First-principles data

With DFT (r2SCAN), we obtain for Ti6Bi2N in No. 164 a density of states at the Fermi energy including spin-orbit interaction of 0.85 per eV per atom.
With DFT (r2SCAN), we obtain for SrNiIrSi2 in No. 119 a B of 79.8 GPa.
With r2SCAN+rVV10, we obtain for K3Ce3UTe8 in No. 166 a V/N of 39.6 Å³ per atom.
Calculations on LaPdGa2Ge in No. 44 with DFT (r2SCAN) yield a dNN(Ga–Ge) of 2.52 Å, a smallest gallium–gallium separation d_min of 2.54 Å, a dNN(Pd–Ga) of 2.55 Å and a dNN(La–Ge) of 3.26 Å.
With DFT (r2SCAN), we obtain for CaAu8Sb3 in P1 a ρλ figure of merit along the worst transport axis of 29.1 ×10⁻¹⁶ Ω m².
Calculations on Ba3Ta2O7 in No. 65 with r2SCAN+rVV10 (remark: elastically unstable) yield an elastic stiffness C11 of 237 GPa, an elastic stiffness C12 of 11.7 GPa, an elastic stiffness C13 of 43.0 GPa, an elastic stiffness C22 of 39.2 GPa, an elastic stiffness C23 of 11.3 GPa and an elastic stiffness C33 of 235 GPa.
Calculations on RbK2AgBr4 in Cmcm with r2SCAN+rVV10 yield a calculated direct band gap of 3.41 eV.
Calculations on CaAlTaO5 in P21/c with DFT (r2SCAN) yield a Bader volume averaged over Ca sites of 12.5 Å3, a Bader volume averaged over Al sites of 3.5 Å3, a Bader volume averaged over Ta sites of 8.8 Å3 and a Bader volume averaged over O sites of 15.2 Å3.
With r2SCAN shifted to the HSE06 gap, we obtain for Ba3MoO6 in P21/c a direct-transition absorption onset at α = 1 × 10⁴ cm⁻¹ of 3.90 eV, a calculated offset of the absorption onset above the band gap of 0.38 eV, a direct-transition absorption onset at α = 10 × 10⁴ cm⁻¹ of 4.21 eV, a direct optical absorption coefficient α at λ = 589 nm of 0.00 per μm and an ideal solar conversion efficiency of a 0.5 micron thick PV cell without phonon-assisted absorption of 0.2 %.
With DFT (r2SCAN), we obtain for AgGa3Al in No. 186 a mean Bader charge on silver atoms of -0.13 e, a mean Bader charge on gallium atoms of -0.13 e and a mean Bader charge on aluminum atoms of 0.53 e.
With r2SCAN+rVV10, we obtain for MoO2(OH)2·H2O in Pc a mean Bader charge on molybdenum atoms of 2.86 e, a mean Bader charge on oxygen atoms of -1.08 e and a mean Bader charge on hydrogen atoms of 0.64 e.
Calculations on Ti2VCoIr2Al2 in No. 115 with DFT (r2SCAN) yield a density of states at the Fermi energy including spin-orbit interaction of 0.15 per eV per atom and a cohesive energy per atom with spin-orbit coupling (SOC) of 5.69 eV per atom.
Calculations on Sc4MoAl3 in No. 139 with DFT (r2SCAN) yield a dNN(Sc–Al) of 2.88 Å and a dNN(Sc–Mo) of 2.88 Å.
With DFT (r2SCAN), we obtain for Ca2Pd3Ge2 in No. 12 a ρλ figure of merit along the worst transport axis of 176 ×10⁻¹⁶ Ω m².
Calculations on Y2ScCuAl3Ge2 in Amm2 with DFT (r2SCAN) yield a Bader volume averaged over Y sites of 15.7 Å3, a Bader volume averaged over Sc sites of 12.0 Å3, a Bader volume averaged over Cu sites of 22.9 Å3, a Bader volume averaged over Al sites of 14.6 Å3 and a Bader volume averaged over Ge sites of 29.5 Å3.
With DFT (r2SCAN), we obtain for Mn4ZnAlC2 in No. 187 a zinc electric field gradient (Vzz) of -5.99 ×10²¹ V/m², a (Vxx − Vyy)/Vzz at the Zn site of 0.00, an absolute value of the nuclear quadrupole coupling constant of zinc of 17.7 MHz, a highest zero-field quadrupole resonance frequency of the Zn nuclei of 5.30 MHz, an aluminum electric field gradient (Vzz) of -2.65 ×10²¹ V/m² and a (Vxx − Vyy)/Vzz at the Al site of 0.00.